DFT results

HSE06 hybrid DFT gives the N_O–Al_Zr center in monoclinic ZrO2 (charge +1, spin 1/2, on the O site with 3 Zr at a mean 2.09 Å, about C1 symmetry, nucleus: Zr with 7 O at 2.01 to 2.36 Å, 3.28 Å from the atom with the most spin) (remark: this charge is never the stable one; the isotropic part lacks core polarization) a ⁹¹Zr dipolar hyperfine term T (A∥ = a_iso + 2T) of -1.95 MHz.